Mo3Se8Ta [P-6m2]
functional: LDA
calculated band gap: 0.00 eV